Calculated properties

Ti6PtAu (Pm-3, no. 200), palladium incorporated on the gold sublattice, substituted fraction x = 1/4
functional: optB88-vdW
remark: doubtful: it includes the strain energy of another functional's geometry
substitution energy: -0.02 eV

Hf2Zr2S3Se5 (P1, no. 1), phosphorus incorporated on the selenium sublattice (site 4 of 5), substituted fraction x = 1/10
functional: r2SCAN+D3(BJ)-ATM
remark: doubtful: it includes the strain energy of another functional's geometry
substitution energy: 2.25 eV

In3Ga3P2As4 (P3m1, no. 156), silicon incorporated on the indium sublattice (next to 4 P), substituted fraction x = 1/9
functional: r2SCAN+D3(BJ)
remark: doubtful: it includes the strain energy of another functional's geometry
substitution energy: 1.13 eV

Bi2Se3O10 (C2/c, no. 15), antimony incorporated on the selenium sublattice (3-fold site), substituted fraction x = 1/6
functional: r2SCAN+D3(BJ)-ATM
substitution energy: -0.43 eV

Mg3Ni5O8 (R-3m, no. 166), copper incorporated on the nickel sublattice (site 1 of 3), substituted fraction x = 1/10
functional: r2SCAN+rVV10
remark: not the ground state; doubtful: it includes the strain energy of another functional's geometry
substitution energy: 0.87 eV

Mg3Ir2CuIn3 (P-62m), Ca substituting for Mg, 1 in 9
functional: PBEsol
substitution energy: -0.08 eV

CeCoSi2 (Cmcm, no. 63), germanium incorporated on the silicon sublattice (3-fold site), substituted fraction x = 1/16
functional: PET-OMat-S (machine-learned potential)
substitution energy: 0.14 eV

TiN, cerium incorporated on the titanium sublattice, substituted fraction x = 1/16
functional: PBEsol
remark: doubtful
substitution energy: 2.83 eV

Mo3SnS6Se2 (P3m1, no. 156), aluminum incorporated on the tin sublattice, substituted fraction x = 1/4
functional: r2SCAN+rVV10
substitution energy: -2.05 eV

Ca5P8 (C2/m), K substituting for Ca (site 1 of 3), 1 in 10
functional: PET-OMat-S (machine-learned potential)
substitution energy: 2.29 eV

HfTa5C6 (C2/m, no. 12), titanium incorporated on the tantalum sublattice (site 3 of 3), substituted fraction x = 1/15
functional: HSE06
substitution energy: -0.78 eV

LaAu2ZnAl2 (C2/m, no. 12), nickel incorporated on the gold sublattice, substituted fraction x = 1/8
functional: HSE06
substitution energy: 0.47 eV

Sc5AgS8 (I-4m2, no. 119), phosphorus incorporated on the sulfur sublattice (next to 4 Sc), substituted fraction x = 1/16
functional: HSE06
substitution energy: 3.43 eV

CaF2-type CoSi2, rhenium incorporated on the silicon sublattice, substituted fraction x = 1/16
functional: r²SCAN
substitution energy: 0.67 eV

L12 FePd3, aluminum incorporated on the iron sublattice, substituted fraction x = 1/8
functional: r2SCAN+rVV10
substitution energy: -1.76 eV

Ti8Al (I4/mmm, no. 139), hafnium incorporated on the titanium sublattice (next to 2 Al and 10 Ti), substituted fraction x = 1/24
functional: r2SCAN+SOC
remark: doubtful: it includes the strain energy of another functional's geometry
substitution energy: 0.17 eV

Au5Ag5Sn2 (C2/m, no. 12), gallium incorporated on the tin sublattice, substituted fraction x = 1/6
functional: SevenNet-l3i5 (machine-learned potential)
substitution energy: -0.12 eV

PdNi7Ge4 (Pm, no. 6), iron incorporated on the nickel sublattice (site 2 of 7), substituted fraction x = 1/14
functional: r2SCAN+rVV10
substitution energy: 1.03 eV

Bi2Sb2STe5 (Cm), As substituting for Te (site 5 of 5), 1 in 15
functional: r2SCAN+D3(BJ)
remark: doubtful
substitution energy: 0.82 eV

Mg3Pd2AuGa3 (P-62m), Mn substituting for Mg, 1 in 9
functional: SevenNet-l3i5 (machine-learned potential)
substitution energy: 0.99 eV

LaYBi2 (R-3m, no. 166), germanium incorporated on the bismuth sublattice, substituted fraction x = 1/14
functional: HSE06
substitution energy: 1.04 eV

MnFe6Ge (P-6m2, no. 187), aluminum incorporated on the iron sublattice (site 2 of 2), substituted fraction x = 1/18
functional: PET-OMat-S (machine-learned potential)
substitution energy: -0.46 eV

SrZn2 (P6/mmm, no. 191), silver incorporated on the zinc sublattice, substituted fraction x = 1/24
functional: PET-OMat-S (machine-learned potential)
substitution energy: -0.12 eV

Sc3Hf2ZrN6 (C2/m), Bi substituting for Sc (site 2 of 2), 1 in 12
functional: MACE-MPA-0 (machine-learned potential)
substitution energy: 8.17 eV